DFT results

PtBa$_2$ in R$\bar{3}$m / PBEsol+SOC / density of states within about 0.2 eV of the Fermi level 0.502 states/eV per atom / mean Fermi velocity 3.999 10⁵ m/s
PdTe2 in P-3m1, +0.75% shear strain between [0001] and [1-100] / DFT-PBEsol / density of states within about 0.2 eV of the Fermi level 0.495 states/eV per atom / energy relative to the unstrained cell 0.056 meV/atom / shear stress 0.158 GPa